{"formula": "Cs3AuI2", "sg": "I4/mmm", "xc": "DD-RSH-CAM", "calculated band gap [eV]": 4.59}
{"formula": "TiSTe", "sg": "P-6m2", "case": "same cell size and shape as MoSTe", "xc": "HISS", "calculated band gap [eV]": 0.00}
{"formula": "1T-SnSe2", "sg": "P-3m1", "case": "+3% uniaxial strain along [11-20]", "xc": "r²SCAN+D3(BJ)", "calculated band gap [eV]": 0.64, "experimental value": "unstrained SnSe2 (P-3m1): band gap 1.0 eV"}
{"formula": "LiAgB2Se4", "sg": "I-4", "case": "same cell size and shape as LiAgB2S4", "xc": "HSE", "calculated band gap [eV]": 2.35}
{"formula": "wurtzite zinc selenide", "sg": "P63mc", "xc": "GW (G0W0@HSE06)", "calculated band gap [eV]": 2.97, "experimental value": "band gap 2.8 eV (wurtzite, 300 K, direct)"}
{"formula": "Y4AsTe3", "sg": "Cmmm", "xc": "HSE03", "calculated band gap [eV]": 0.00}
{"formula": "Cd2Y", "sg": "Fd-3m", "xc": "HSE", "calculated band gap [eV]": 0.00}
{"formula": "InAl2GaAsBi3", "sg": "Pm", "xc": "SOGGA", "calculated band gap [eV]": 0.00}
{"formula": "Ge7C", "sg": "Amm2", "case": "(001) plane strained biaxially by +1.6%", "xc": "HSE12", "calculated band gap [eV]": 0.00}
{"formula": "MgHg2Cd2S5", "sg": "Imm2", "case": "on the lattice of MgHg2Zn2S5", "xc": "r²SCAN+SOC", "calculated band gap [eV]": 1.10}
{"formula": "4H-silicon carbide", "xc": "HSE", "calculated band gap [eV]": 3.17, "experimental value": "band gap 3.3 eV (4H, approximate)"}
{"formula": "Cd2Hg4Se3S3", "sg": "P1", "xc": "GW (G0W0@r²SCAN)", "calculated band gap [eV]": 0.39}
{"formula": "IrPTe", "sg": "P213", "xc": "HSE", "calculated band gap [eV]": 1.53}
{"formula": "TiCr2", "sg": "Fd-3m", "case": "(001) plane strained biaxially by +3%", "xc": "HSE", "calculated band gap [eV]": 0.00}
{"formula": "ordered Mg0.75Zn0.25O", "sg": "P4/mmm", "case": "-1.5% uniaxial strain parallel to [100]", "xc": "TM", "calculated band gap [eV]": 2.66}
{"formula": "In2SnBi2", "sg": "C2/m", "xc": "rev-vdW-DF2", "calculated band gap [eV]": 0.00}
{"formula": "MgBe4S2Se3", "sg": "Imm2", "case": "same cell size and shape as CdBe4S2Se3", "xc": "GGA-PBEsol", "calculated band gap [eV]": 2.35}
{"formula": "W2MoS6", "sg": "Cm", "case": "(001) plane strained biaxially by +2.4%, remaining dimensions unchanged", "xc": "vdW-DF-C09", "calculated band gap [eV]": 0.85}
{"formula": "Ca2AgAuCu2Si4", "sg": "C222", "xc": "GGA-PBEsol", "calculated band gap [eV]": 0.00}
{"formula": "PbZn3S4", "sg": "P-43m", "xc": "GW (G0W0@HSE06)", "calculated band gap [eV]": 2.14}
{"formula": "Hg7S3Te4", "sg": "Imm2", "xc": "HSE", "calculated band gap [eV]": 0.00}
{"formula": "SrSnTe2", "sg": "R-3m", "xc": "evGW0@r²SCAN", "calculated band gap [eV]": 1.77}
{"formula": "Cu2CdSiSeTe3", "sg": "Cm", "xc": "GW (G0W0@HSE06)", "calculated band gap [eV]": 1.23}
{"formula": "Li2HfWO6", "sg": "R-3", "xc": "r²SCAN", "calculated band gap [eV]": 3.28}